First-principles data

Crystal; Space group; Theory; Computed VBM–CBM gap [eV]
PtGeS; Pca21; DFT-HSE06; 1.38